Fe3Ni2 (space group P4/mmm), (105) surface / DFT (r2SCAN) / surface energy: 2.36 J/m^2
Cs12FeIr3F28(11-1) slab (space group Immm) / DFT (r2SCAN) (remark: perhaps lowered by a distortion) / surface energy: 0.22 J/m^2
Pt4Cu3Al(116) slab (space group I4/mmm) / DFT (r2SCAN) / surface energy: 1.83 J/m^2
Pd6CuSb(111) slab (space group C2/m) / DFT (r2SCAN) / surface energy: 1.44 J/m^2
BaV3O8(10-1) slab (space group P2_1/m) / r²SCAN+U / surface energy: 0.49 J/m^2
Sr6NbO8(110) slab (space group Fm-3m) / DFT (r2SCAN) / surface energy: 0.57 J/m^2
Co2AlGe(211) slab (space group Fm-3m) / DFT (r2SCAN) / surface energy: 1.91 J/m^2
BeZnGe2As4(112) slab (space group I-4) / DFT (r2SCAN) (remark: may be polar) / surface energy: 0.92 J/m^2